Computed values

Within PBE, the (11-20) surface of ordered Cd0.5Hg0.5S0.5Se0.5 (R3m) (slab thickness = 6.4 Å) is found to have a VBM depth below vacuum of 5.54 eV.